Computed values

Compound  Symmetry  System  Theory  Remark  Result  expt.
BaRuO3  No. 11  -  r²SCAN  -  enthalpy of formation -2.0 eV/atom  -
Nb7Ir22Zn7(001) surface  No. 12  -  PET-MAD, on structures that it relaxed and DFT didn't  on (001), nearest to Zn  energy barrier for dissociating gaseous H2 on the surface from a machine learning force field (MLFF), with structures optimised by the same model 0.86 eV; ETS for H2 dissociation (relaxed and evaluated with an ML potential) 0.86 eV  -
NaReN2  No. 194  -  HSE  -  theoretical energy gap 0.7 eV  -
Ca3Lu2Ge3O12 garnet  -  -  HSE  -  theoretical energy gap 5.2 eV  -
InNHF  P21  -  HSE06+D3  -  theoretical Eg^dir 2.48 eV; theoretical band gap including spin-orbit coupling 2.48 eV; decomposition energy ΔEd (compound minus competing phases) 47 meV/atom  -
Er5Rh2Te2  No. 64  neutral vacant Er site  r²SCAN+rVV10  4f moments left out  net magnetic moment of the vacancy supercell relative to the pristine supercell -2.3 μ_B  -
Sr5CaCu12Si6Se24(130) surface  No. 5  -  r²SCAN  perhaps lowered by a distortion  surface energy per unit area 0.4 J/m^2  -
K2BiNbO6  No. 195  -  HSE  -  theoretical Eg^dir 3.39 eV; theoretical band gap including spin-orbit coupling 3.43 eV  -
Cs2SrP2O6  No. 166  neutral vacant O site  r²SCAN  -  net magnetic moment of the vacancy supercell relative to the pristine supercell 0.00 μ_B  -
ZrSiBi  No. 129  -  a learned potential, on slabs that it relaxed and DFT didn't  -  ⟨γ⟩_Wulff (MLIP-relaxed slabs, not DFT-relaxed) 1.15 J/m^2; Wulff area fraction of the main facet family from slabs relaxed with a machine-learning potential but not with DFT 26 %; equilibrium morphology flatness from MLFF-optimised slabs without DFT re-optimisation 1.49; Wulff shape elongation (MLIP-relaxed slabs, no DFT relaxation) 1; sphericity of the equilibrium crystal shape from slabs relaxed with a machine-learning potential rather than DFT 0.93  -
Cs2Cd3S4  No. 72  -  r²SCAN  -  enthalpy of formation -1.1 eV/atom  -
ZnHfZrN3  No. 160  -  r²SCAN  -  atomic volume 12 Å^3/atom  -
Li3Al2SbTe2Br2  No. 119  -  DD-RSH-CAM with spin-orbit coupling  -  theoretical DD-RSH-CAM minimum direct gap minus fundamental gap 0.00 eV  -
CaCdHfS4  P4122  (110) surface  r²SCAN  -  surface energy per unit area 0.5 J/m^2  -
SrMn4(PO4)6  No. 148  -  r²SCAN+U  -  maximum magnetic moment on an individual atom 2.63 μ_B  -
Cd14TiTe16  P-42m  -  r²SCAN+rVV10  -  D_calc 5.67 g/cc; decomposition energy ΔEd (compound minus competing phases) 37 meV/atom; cohesive energy Ec 2.56 eV/atom  -
Ca2CrTc2O12  Pbcn  -  r²SCAN  -  atomic volume 20 Å^3/atom  -
Ti3Ta2Re4Pd(101) surface  No. 123  -  r²SCAN  -  surface energy per unit area 3.1 J/m^2  -
Ba2Ca3Si2N6(001) surface  No. 12  -  r²SCAN  -  surface energy per unit area 0.7 J/m^2  -
LaIr2Ga2(100) surface  No. 129  -  r²SCAN  -  surface energy per unit area 1.5 J/m^2  -
hcp Rh  No. 194  -  r²SCAN  -  D_calc 12.42 g/cc; decomposition energy ΔEd (compound minus competing phases) 46 meV/atom; cohesive energy Ec 5.39 eV/atom; Fermi-level density of states 1.57 per eV per atom  Rh (Fm-3m): density = 12450 kg/m³ (300 K), cohesive energy = 138 kcal/mol (298 K)
Ni29Ir2O32  R-3m  -  r²SCAN+U  -  maximum magnetic moment on an individual atom 1.68 μ_B; magnetic polarization J 0.04 T; energy of the lowest non-ferromagnetic order relative to the ferromagnetic state -100 meV per magnetic atom  -
Y4SbTe4  No. 87  face: (0 0 1)  r²SCAN  -  area fraction of {001} facets in the Wulff shape 33 %  -
GdPaO4  No. 166  -  r²SCAN  -  magnetization M 0.0 μ_B/atom  -
CaTa2O6  No. 162  He interstitial  r²SCAN  -  Eb of one added He atom -0.75 eV; volume occupied by a single inserted He atom 2.2 Å³  -
ScZr3C2  R-3m  -  r²SCAN  -  shear modulus of elasticity 64 GPa; elastic modulus 162 GPa  -
CsAg2I3  Cmcm  -  r²SCAN  -  D_calc 5.33 g/cc; decomposition energy ΔEd (compound minus competing phases) 37 meV/atom; cohesive energy Ec 2.48 eV/atom  -
Mg4NiRh6As6  I-4m2  -  r²SCAN  -  K0 146 GPa  -
Ga4SbAsP2  No. 31  -  HSE  -  theoretical Eg^dir 1.37 eV; theoretical band gap including spin-orbit coupling 1.30 eV  -
C16 Zr2Ni  I4/mcm  (312) surface, no spin  r²SCAN  -  surface energy per unit area 1.9 J/m^2  -
Cs2ZnTiTe4  Fddd  -  r²SCAN  -  K0 13 GPa  -
Na2PSe2S(110) surface  No. 12  -  r²SCAN+rVV10  -  ionization potential 5.0 eV  -